At the r²SCAN level, tetragonal YNbO4 [P-4m2] (under 4 GPa pressure) (remark: doubtful) shows a CBM effective mass of 0.68 m_e.